Simulation summary

| Crystal | Symmetry | Case | Functional | Remark | Result |
|---|---|---|---|---|---|
| ordered HgS0.2Te0.8 | Imm2 | - | DFT-PBEsol | doubtful | shear modulus (Hill average) 14.22 GPa; Young's modulus (Hill average) 38.50 GPa; Poisson's ratio (Hill average) 0.354; longitudinal speed of sound in a polycrystal 2.825 km/s; transverse speed of sound in a polycrystal 1.344 km/s; elastic Debye temperature 140.9 K |
| ReRuB4 | P-6m2 | neutral ruthenium vacancy, 24-atom cell, μi = μi(pure element) | DFT-PBEsol | - | defect formation energy 4.3 eV |